Computed values

In4CN3 (space group Pm-3m), on the lattice of Hf4CN3 / MACE-MPA-0 (machine-learned potential) / bulk modulus: 318 GPa
ZrNbO4 (space group P-4m2) / MACE-MPA-0 (machine-learned potential) / lowest optical phonon at the zone centre (negative if imaginary): 39.66 cm⁻¹